{"compound": "tetragonal TiWCo₃Al₃", "space_group": "P4̄m2, No. 115", "method": "DFT (PBEsol)", "formation energy [eV/atom]": -0.20}
{"compound": "Te3MoO12", "space_group": "P4/m", "method": "DFT (PBEsol)", "formation energy [eV/atom]": -1.07}